Computed values

Q: What does DFT (r2SCAN) give for one impact of a neutral 25 eV He atom on clean W(100) surface (incident along the normal, on a line that passes 0.70 Å from W at the top and 1.57 Å from W 1.5 Å below the top, slab at 0 K, at the moment of the greatest force on the projectile) (remark: not checked against measurements; one trajectory, not a mean)?
A: The potential energy with respect to the substrate at rest and the projectile at infinite separation is 15.08 eV.

Task: estimate the DFT (r2SCAN) result for one impact of a neutral 14.3 eV Xe atom on clean Pt(111) surface (snapshot at maximum force on the projectile, 45° off normal, 0 K slab, initial line of flight 0.70 and 1.57 Å from two outermost-layer Pt atoms) (remark: not checked against measurements; one trajectory, not a mean).
Answer: potential energy with respect to the substrate at rest and the projectile at infinite separation 7.42 eV

Q: What does DFT (r2SCAN) give for one impact of a neutral 5 eV Cl atom on Si(100)-(2×1), with one F on each dimer atom (incident along the normal, on a line that passes 1.31 Å from Si 2.5 Å below the top and 0.63 Å from Si 3.9 Å below the top, slab at 0 K, at the moment of the greatest force on the projectile) (remark: not checked against measurements; one trajectory, not a mean)?
A: The potential energy with respect to the substrate at rest and the projectile at infinite separation is 2.36 eV.

Q: What does DFT (r2SCAN) give for one impact of a neutral 25 eV H atom on bare m-HfO2(-111) surface (incident along the normal, on a line that passes 0.80 Å from O 1.2 Å below the top and 1.59 Å from Hf 1.2 Å below the top, slab at 0 K, at the moment of the greatest force on the projectile) (remark: not checked against measurements; one trajectory, not a mean)?
A: The potential energy with respect to the substrate at rest and the projectile at infinite separation is 8.74 eV.